First-principles data

[rSCAN] Sn3GeO8 in Immm (remark: doubtful: it includes the strain energy of another functional's geometry): energy of mixing from SnO2 and GeO2 in the P42/mnm structure = 32.52 meV/atom